Simulation summary

Compound; Space group; Theory; Remark; DOS near EF (about ±0.2 eV) [states/eV per atom]
stannous telluride; Cmcm, #63; rev-vdW-DF2; doubtful; 0.033